(111)-oriented bcc molybdenum surface, film 7.3 angstroms in thickness
functional: revPBE
E_vac − EF: 3.5 eV
observed: work function = 4.55 eV (bcc, single crystal, (111) face)

trigonal AlIn₂P₂As [P3m1], V_In× (next to 1 As and 3 P), 24 atoms per supercell, pure elements as reference
functional: PBE
remark: doubtful
energy of formation: 3.6 eV

orthorhombic Hf₂CSi [Imm2]
functional: r2SCAN
length of lattice vector a: 3.105 Å
lattice parameter b: 7.553 Å
c lattice constant: 4.954 Å

monoclinic ZnMg₅O₆ [C2/m], P_O (next to 4 Mg and 2 Zn), on 1 of 12 sublattice sites
functional: LDA
remark: doubtful: it includes the strain energy of another functional's geometry
substitutional energy: 8.5 eV